DFT results

According to r2SCAN+U, Mg30CoCrO32 (P4/mmm) has a ΔE_f of -2.95 eV per atom.
According to r2SCAN, Ti2FeAl2 (I41/amd) has a bulk resistivity times mean free path along the axis where the product is largest of 122 ×10⁻¹⁶ Ω m² and a spin polarization of the current of -48 %.